Computed values

YNiGe3 [I4mm]
functional: r2SCAN
resistivity times mean free path along worst axis: 56.0 ×10⁻¹⁶ Ω m²

Ca2RhPt2 [Immm, no. 71]
functional: r2SCAN
resistivity times mean free path along worst axis: 98.3 ×10⁻¹⁶ Ω m²

Y6AuIn5 [Cmmm]
functional: r2SCAN
resistivity times mean free path along worst axis: 24.4 ×10⁻¹⁶ Ω m²

Ti2RhCu3 [Fddd]
functional: r2SCAN
resistivity times mean free path along worst axis: 24.4 ×10⁻¹⁶ Ω m²
spin polarisation of current: 5 %